Computed values

Ge2O8SiW [No. 35] | LDA | lowest optical phonon at the zone centre (negative if imaginary): 165.4 cm⁻¹
GeHgO3 [No. 155], -3% biaxial strain in the (0001) plane, other dimensions held | PBE+D3(BJ) | calculated band gap: 0.00 eV
osbornite (NTi), +3.6% biaxial strain in the (001) plane | PBE (remark: without LO-TO splitting) | top optical phonon: 536 cm⁻¹
AsCoRh [No. 189] | r²SCAN | density: 9.435 g/cm³ | mean distance to the nearest neighbour: 2.415 Å | lattice constant a: 6.353 Å | lattice constant c: 3.576 Å | mean distance from the Co site to its 11 nearest neighbours: 2.734 Å